## Nb6Zn7 (space group R-3m)
GGA-PBEsol results
cell volume per atom: 15 Å³/atom